Calculated properties

C6H5BrN2 [P-1, no. 2], at 2 GPa by rVV10 => volume per atom 11 A^3/atom
BeMg3S2Te2 [R3m, no. 160] by DFT (r2SCAN) => ε(0) 8
Cu2Sc3AlO8 [R-3m] by DFT (r2SCAN) => density ρ 4.365 g/cm^3, mean NN distance 1.961 angstrom, unit-cell edge length a 6.185 angstrom, unit cell dimension c 14.37 angstrom, average distance from the Cu site to its 4 nearest neighbors 2.023 angstrom
Cl2ILi [P63/mmc, no. 194], at 2 GPa by WC => median optical excitation energy 5.859 eV
YNiCu [Pmma], +1% biaxial strain in the (100) plane by SevenNet-0 (machine-learned potential) (remark: doubtful: it relaxed to a cell whose proportions differ from the given one's by over 8%) => strain-induced change in total energy 0.485 meV atom⁻¹, average in-plane stress (tensile positive) 0.438 GPa
C5Si2Ti2W [R3m, no. 160] by PET-OMAD-S (machine-learned potential) => volume per atom 12 A^3/atom
B2CPt2Y [I4/mmm, no. 139], +2% uniaxial strain parallel to [001] by DFT (PBEsol) => N(E) within ~0.2 eV of E_F 0.372 states/eV per atom, strain-induced change in total energy 4.971 meV atom⁻¹, uniaxial tensile stress (negative in compression) 6.276 GPa
Mo2Se3Te5W2 [P3m1, no. 156], biaxial ε_∥ = -4.5%, (0001) plane by r²SCAN+rVV10 => unit-cell edge length a 3.299 angstrom, unit cell dimension c 28.22 angstrom, density ρ 8.955 g/cm^3, mean NN distance 2.608 angstrom, distance from tungsten to the closest atom in its first coordination shell 2.525 angstrom, longest center-to-vertex distance in the W coordination polyhedron 2.701 angstrom
SrPdO3 [P63/mmc], on the lattice of BaPdO3 by hybrid DFT (HSE06) => mean NN distance 2.170 angstrom, average distance from the Sr site to its 18 nearest neighbors 3.191 angstrom
La6UO12 [R-3] by hybrid DFT (HSE06) => computed band gap E_g 3.7 eV
MnO6ReSr2 [Fm-3m, no. 225], at 8 GPa by BEEF-vdW (remark: doubtful) => volume per atom 12 A^3/atom
AsLa2 [I4/mmm, no. 139] by MACE-MPA-0 (machine-learned potential) (remark: without LO-TO splitting) => ω_max(Γ) 143 cm⁻¹
CdTe2Zn [Pmm2, no. 25] by vdW-DF-C09 (remark: doubtful: it includes the strain energy of another functional's geometry) => total-energy difference E − E(ordered I-42d) 6.952 meV atom⁻¹
CoGdGe3 [I4mm, no. 107] by hybrid DFT (HSE06) => volume per atom 17 A^3/atom
GeIrMnTi [F-43m, no. 216] by DFT (r2SCAN) => volume per atom 13 A^3/atom
CdZn4S2Se3 [I-4m2] by hybrid DFT (HSE06) => computed direct band gap 2.294 eV
Cr7Si [Pm-3] by DFT (r2SCAN) => volume per atom 11 A^3/atom
PdNi4Cu4In3 [P3m1], at 6 GPa by BLYP => N(E) within ~0.4 eV of E_F 0.491 states/eV per atom
Pd3Si4Y2Zn [P-4m2, no. 115] by hybrid DFT (HSE06) => wavenumber of the lowest-lying optical phonon at the Brillouin zone centre (negative if imaginary) 79.58 cm⁻¹
Lu3O [P6322, no. 182] by r²SCAN+SOC => N(E) within ~0.2 eV of E_F 0.960 states/eV per atom
NiPdSi4Ta2 [Pm, no. 6] by DFT (LDA) => N(E) within ~0.2 eV of E_F 0.428 states/eV per atom
K2HgSiTe4 [P42/mcm], P-42m order with 0% unlike pairs by DFT (r2SCAN) (remark: doubtful: the gap is so narrow that the bands may be inverted) => electron effective mass 0.19 m0
CoNiCuAl2 [P3m1] by HLE17 => N(E) within ~0.2 eV of E_F 0.526 states/eV per atom
Ir2Co2PtAl5 [C2/m] by MS1 => N(E) within ~0.2 eV of E_F 0.318 states/eV per atom